DFT results

Calculations on Ge₂Sb₂Te₅(0001) with a Rh(111) overlayer with r2SCAN+rVV10 (remark: this method failed a lab check: work of separation) yield an interfacial work of separation of 1.89 J m-2. With r2SCAN with hybrid band edges, we obtain for a film of Y₀.₉Er₀.₁O₁.₅ on 4H-SiC (remark: a learned potential made the glass; 4f levels left out) a hole injection barrier of 2.70 eV. Calculations on the 3C-SiC(110)–YSe interface with DFT (r2SCAN) yield an interfacial energy per unit area (γ_int) of 1.94 J m-2. Calculations on PtSe₂(0001) with a V₂GaC(0001) overlayer with r2SCAN+rVV10 yield an interfacial work of separation of 2.50 J m-2, a shortest interatomic distance across the interface of 2.37 Å and a contact potential of 0.03 eV. Calculations on the ZnAl₂S₄(110)/HfGeTe₄(010) heterointerface with r2SCAN+rVV10 with HSE06 band edges yield an Ev(ZnAl₂S₄) - Ev(HfGeTe₄) of -2.52 eV and an Ec(ZnAl₂S₄) - Ec(HfGeTe₄) of 0.24 eV. Calculations on the AgAlTe₂(101)/AgGaTe₂(101) heterointerface, coincidence cell 2 with r2SCAN+rVV10 with HSE06 band edges (remark: not checked against measurements) yield an Ev(AgAlTe₂) - Ev(AgGaTe₂) of -0.27 eV and an Ec(AgAlTe₂) - Ec(AgGaTe₂) of 0.63 eV. With r2SCAN with HSE06 band edges, we obtain for the CdTe(001)–Mo₃Si interface (remark: this method failed a lab check: a barrier's change between two contacts on one III–V crystal; this method failed a lab check: a barrier's change between two nitrides or other such compounds on Si or Ge) a Schottky barrier to the conduction band of 0.35 eV and a Schottky barrier to the valence band of 0.89 eV. With r2SCAN+rVV10 with HSE06 band edges, we obtain for F-43m InAs(110) on P42/mnm GeO2(110) an Ev(InAs) - Ev(GeO₂) of 2.69 eV and an Ec(InAs) - Ec(GeO₂) of -0.76 eV. With r2SCAN+rVV10, we obtain for N-terminated tungsten carbide-type TaN(10−12) with a Ni(111) overlayer an interfacial work of separation of 2.75 J m-2, a work of adhesion (lesser of the work of separation and twice the metal surface energy) of 2.75 J m-2, a Young's contact angle of 84 degrees and an interface distance d_int of 1.53 Å. Calculations on WTeS on ZrS2 with r2SCAN+rVV10 with HSE06 band edges yield an Ec(WTeS) - Ec(ZrS₂) of 0.599 eV. With r2SCAN+rVV10, we obtain for PbTe(100) with an AuSn₄(010) overlayer (remark: this method failed a lab check: work of separation) an interfacial work of separation of 0.55 J m-2. Calculations on the Gd₂O₃(110)/CuBS₂(101) heterointerface with r2SCAN+rVV10 with HSE06 band edges (remark: 4f levels left out) yield an Ev(Gd₂O₃) - Ev(CuBS₂) of -1.72 eV and an Ec(Gd₂O₃) - Ec(CuBS₂) of 0.93 eV. With r2SCAN+rVV10 with HSE06 band edges, we obtain for a GeSe/ZrNI heterobilayer (remark: this method failed a lab check: barrier for holes) an Ev(ZrNI) - Ev(GeSe) of -0.414 eV. Calculations on AlSb(110) with a CuAlTe₂(110) overlayer with r2SCAN+rVV10 yield an interfacial work of separation of 1.21 J m-2, a shortest interatomic distance across the interface of 2.53 Å and an interface dipole of 0.03 eV. With DFT (r2SCAN), we obtain for the 6H-SiC(0001)–MgPd interface an interfacial energy per unit area (γ_int) of 1.71 J m-2. Calculations on Ta(111)/monolayer ZrS₂ with r2SCAN+rVV10 (remark: the sheet didn't stay whole) yield an energy per unit area to separate the interface into unrelaxed slabs of 3.231 J m-2, a vertical distance between the monolayer and the surface of 1.352 Å, a contact work function of 3.849 eV and a vacuum level with the sheet relative to that without it of 1.422 eV.